Simulation summary

amorphous InGaZnO4, O vacancy with one H 3.5 Å away (charge 0; as H on metal; the missing O was bonded to 1 In, 1 Ga and 2 Zn; the metals nearest to the vacant site are Zn at 1.6 Å, Ga at 2.1 Å, Zn at 2.2 Å, Zn at 2.2 Å and Zn at 3.6 Å)
functional: hybrid DFT (HSE06)
remark: not checked against measurements; a learned potential made the glass; a separate and much higher structure than the next lower charge's
energy with respect to the mean of the two adjacent charge states (positive means this state is never stable): 3.88 eV